Calculated properties

| compound | symmetry | system | functional | result |
|---|---|---|---|---|
| Hf4NiGa | P4/mcc | - | r2SCAN | net μ_spin (SOC) 0.36 μB per formula unit |
| FePd2Au | P4/mmm | - | r2SCAN | R at λ = 450 nm 64 %; R at λ = 550 nm 69 %; R at λ = 633 nm 68 %; R at λ = 650 nm 69 % |
| UNiGa5 | P4/mmm | - | r2SCAN | U 6d orbital occupancy per atom 3.2; centre of gravity of the occupied U 6d states with respect to the Fermi energy -3.47 eV; U 5f orbital occupancy per atom 2.9; centre of gravity of the occupied U 5f states with respect to the Fermi energy -0.89 eV; Ni 3d orbital occupancy per atom 8.8; centre of gravity of the occupied Ni 3d states with respect to the Fermi energy -2.55 eV |
| Sr2LaNpO6 | P21/c | 237Np Mössbauer spectrum | r2SCAN | δ(Np) relative to NpAl2 -38 mm/s |
| LiGdNiSn | F-43m | - | r2SCAN shifted to the HSE06 gap | α_dir(589 nm) 53 per μm; limiting efficiency of a 0.5-micrometre-thick solar cell based on the direct absorption spectrum 11.3 % |
| TiTaMoRh | F-43m | - | r2SCAN | E_form -0.5 eV atom⁻¹ |
| Ti2Ir2In | P4/mbm | - | r2SCAN | E_form -0.8 eV atom⁻¹ |
| Ti4CuGe3 | I4/mcm | - | r2SCAN | smallest copper–copper separation d_min 2.48 Å; smallest germanium–germanium separation d_min 2.48 Å; d_NN(Cu–Ge) 2.51 Å; d_NN(Ti–Ge) 2.63 Å |